formula, symmetry, case, functional, remark, result
α-HgS, -, "+1.6% (112̄0) biaxial strain, out-of-plane dimension fixed", PET-MAD-S 1.6+D3(BJ) (machine-learned potential), -, strain energy 2.435 meV per atom; mean in-plane stress (negative in compression) 0.946 GPa
AgCNS, Pnnm, under biaxial strain of -0.75% in the (001) plane, r²SCAN+D3(BJ)+SOC, -, strain energy 0.279 meV per atom; mean in-plane stress (negative in compression) -0.220 GPa
CaMgZn₂Al intermetallic, I4̄m2, under biaxial strain of -1.5% in the (001) plane, HSE, doubtful, strain energy 1.972 meV per atom
indium aluminum oxide (InAlO₃), R3m, "-3.6% (112̄0) biaxial strain, out-of-plane dimension fixed", LAK, -, strain energy 47.16 meV per atom; mean in-plane stress (negative in compression) -19.71 GPa
L12 Au₃Cu, -, under biaxial strain of -1% in the (110) plane, GGA-PBEsol, -, strain energy 1.187 meV per atom; mean in-plane stress (negative in compression) -1.620 GPa
titanium bismuth sulfide (TiBiS₂), P6̄m2, shear strain of +1.8% between the [112̄0] and [0001] directions, PET-OMat-S (machine-learned potential), -, strain energy 0.265 meV per atom; shearing stress 0.229 GPa
tetragonal SrHfO₃, I4/mcm, under biaxial strain of +3% in the (100) plane, r²SCAN, -, strain energy 25.15 meV per atom; mean in-plane stress (negative in compression) 9.346 GPa
palladium silicide (Pd₃Si₂), R3̄m, under biaxial strain of +2.4% in the (0001) plane, r²SCAN, doubtful, strain energy 9.894 meV per atom
Sr4GeTeI2, P2/m, -3% uniaxial strain along [100], r²SCAN, -, strain energy 4.426 meV per atom; uniaxial tensile stress (negative in compression) -1.203 GPa
CaF2, Fm-3m, -1% uniaxial strain along [110], WC, -, strain energy 0.418 meV per atom; uniaxial tensile stress (negative in compression) -0.991 GPa
scandium sulfide (Sc₂S₃), C2/m, "ε_[010] = -2.25%, uniaxial", WC, -, strain energy 4.099 meV per atom; uniaxial tensile stress (negative in compression) -2.687 GPa
Ge₂Si, I4̄m2, shear strain of +3% between the [001] and [110] directions, GGA-PBEsol, -, strain energy 4.055 meV per atom; shearing stress 1.994 GPa
Mg₄Mn₄Si₃Ge, I4mm, "uniaxial [110] strain of +1.5%, laterally clamped", HSE, not the ground state; doubtful, strain energy 1.413 meV per atom; uniaxial tensile stress (negative in compression) 1.599 GPa
Sr2IrH5, I4mm, +1.2% uniaxial strain along [001], LDA, -, strain energy 0.521 meV per atom; uniaxial tensile stress (negative in compression) 1.067 GPa
zinc-blende AlP, -, under biaxial strain of -0.5% in the (110) plane, WC, -, strain energy 0.562 meV per atom; mean in-plane stress (negative in compression) -0.880 GPa
Nb₂AsP, Pc, shear strain of +5.4% between the [100] and [010] directions, PET-OMat-S+D3(BJ) (machine-learned potential), -, strain energy 10.49 meV per atom; shearing stress 3.834 GPa